Simulation summary

[N12] InAl3SbAs3 (space group P3m1), -3% biaxial strain in the (10-10) plane: strain energy Es = 18.90 meV per atom, avg. in-plane stress (+ = tension) = -4.066 GPa